{"formula": "cubic Sc₆ZrS₈", "sg": "Fm3̄m", "case": "neutral missing Sc atom (v_Sc), 30-atom cell", "xc": "r²SCAN+SOC", "DOS within ~0.4 eV of EF [states/eV per atom]": 0.448}
{"formula": "trigonal W₂Mo₄C₅Si", "sg": "P3m1", "case": "vanadium incorporated on the W sublattice (6-fold site), 25% V", "xc": "LDA", "DOS within ~0.4 eV of EF [states/eV per atom]": 0.397}